Calculated properties

GGA-PBEsol gives Ag5Pb2O6 (P-31m, trigonal) a computed electronic band gap of 0.00 eV. Experiment gives Ag5Pb2O6 (P-31m) a band gap of 0 eV (a metal, no gap). r2SCAN+U gives CdNiO3 (P6_3/mmc, hexagonal) a computed electronic band gap of 1.62 eV. HSE06 hybrid DFT gives Bi2CuS2Cl3 (C2/m, monoclinic) a computed electronic band gap of 1.53 eV. HSE06 hybrid DFT predicts that Li2CeSe2S (Cmmm, orthorhombic) has a computed electronic band gap of 1.53 eV.